Calculated properties

RhNi3Cs2F12 in R-3m | HSE06 | max abs(m) in Ni atomic spheres 1.58 μB
Bi2Ti3Hf2 in C2/m | r2SCAN | magnitude of C_Q(Bi) 239 MHz | highest nuclear quadrupole resonance frequency of bismuth 39.2 MHz
C16H11AgN4O3 in P-1 | r2SCAN+rVV10 shifted to the HSE06 gap | calculated absorption onset energy minus bandgap 0.01 eV | energy at which direct absorption first reaches 10 per micrometre 3.44 eV | direct-transition absorption coefficient α(589 nm) 0.00 per μm | ideal PCE at 0.5 μm absorber thickness (direct transitions only) 10.3 %
Zn2Pt2Sr in I4/mmm | r2SCAN | resistivity–mean free path product along the worst axis 24.9 ×10⁻¹⁶ Ω m²